Calculated properties

| Crystal | Symmetry | Functional | Result |
|---|---|---|---|
| lithium ozonide | Imm2 | DFT-r2SCAN | gap slope with pressure -38.1 meV/GPa; calculated gap slope with log volume 1.52 eV; calculated least direct gap slope with log volume 1.07 eV; log moment slope with log volume 0.68; hydrostatic bulk modulus 39.9 GPa |
| C14H18N12NiO8 | P-1 | r²SCAN+rVV10 | net magnetic moment 0.04 μB per atom |